## clean Cu(111) compared with amorphous SiO2 with an OH density of 4.1 nm⁻², initial uptake of methoxo(methyl)bis(methylcyclopentadienyl)hafnium after the inhibitor bis(dimethylamino)dimethylsilane (100 Pa; a layer with a one-molecule gap in each cell wherever it stays), gas-phase precursor at a pressure of 10 Pa
transition-state theory on r²SCAN+rVV10 (no better than guessing on published processes) results
remark: this method missed its lab check on sticking probabilities; first steps on ideal surfaces, not a film's selectivity; one patch of a glass that a learned potential made; the limits are for a further step that takes 1 s or no time; the reference surface relaxed to a lower form; the slab has a lower form; this approach missed its lab check on selectivity; uptake on Cu(111) may be too high; uptake on SiO2 may be too high
lower estimate of log10 of the relative uptake rate, Cu(111) vs. SiO2, at T = 150 °C: 1.0
lower estimate of log10 of the relative uptake rate, Cu(111) vs. SiO2, at T = 250 °C: 0.6
lower estimate of log10 of the relative uptake rate, Cu(111) vs. SiO2, at T = 350 °C: 0.6
upper end of the range of log10(rate on Cu(111) / rate on SiO2) for uptake at 150 °C: 6.2
upper end of the range of log10(rate on Cu(111) / rate on SiO2) for uptake at 250 °C: 5.6
upper end of the range of log10(rate on Cu(111) / rate on SiO2) for uptake at 350 °C: 4.8